Computed values

C2H4S2 (Pna21), at 1.5 GPa; HSE06+D3; unit-cell edge length a: 11.85 Å; unit cell dimension b: 3.845 Å; c-axis lattice parameter: 8.759 Å; calculated density: 1.534 g/cm³; nearest-neighbor distance averaged over all atoms: 1.273 Å; minimum first-shell coordination distance d_min of S: 1.352 Å
MoPt4Ni3 (I4/mmm), at 6 GPa; r²SCAN; unit-cell edge length a: 3.812 Å; c-axis lattice parameter: 14.62 Å; calculated density: 16.46 g/cm³; nearest-neighbor distance averaged over all atoms: 2.615 Å; minimum first-shell coordination distance d_min of Pt: 2.601 Å; first-shell Pt bond distance (max.): 2.696 Å
Ni3Pd3InSn (Pm), +2% biaxial strain in the (010) plane; r²SCAN; unit-cell edge length a: 5.600 Å; unit cell dimension b: 4.317 Å; c-axis lattice parameter: 5.624 Å; calculated density: 10.25 g/cm³; nearest-neighbor distance averaged over all atoms: 2.653 Å; minimum first-shell coordination distance d_min of In: 2.700 Å
Hf5ZrC2P2 (Amm2); r²SCAN; unit-cell edge length a: 8.596 Å; unit cell dimension b: 3.419 Å; c-axis lattice parameter: 10.88 Å; calculated density: 11.11 g/cm³; nearest-neighbor distance averaged over all atoms: 2.344 Å; minimum first-shell coordination distance d_min of C: 2.240 Å